Simulation summary

HSE06 (partly with r2SCAN force constants) + T-matrix and Boltzmann transport gives an I<sub>C</sub> center in 3C-silicon carbide ([defect] = 1×10²⁰ cm⁻³, q = +1, ignoring scattering from mobile carriers) (remark: the same calculation in r2SCAN missed its lab check on dopants that give free carriers; may not be converged in the phonon mesh; from a small supercell, whose images affect the defect strongly) a LTC at 300 K with the defect modelled solely by its mass difference ΔM of 194 W/m·K.
HSE06 (partly with r2SCAN force constants) + T-matrix and Boltzmann transport predicts that V on Ga's site in ZnInGaO4 [R3m] (ordered model, charge +2, no free-carrier scattering, 1e20 defects/cm³) (remark: the same calculation in r2SCAN missed its lab check on dopants that give free carriers; the defect's scattering is probably a little low; the real, disordered material conducts heat much less well) has a lattice thermal conductivity along the c axis at 300 K of 16.7 W/m·K.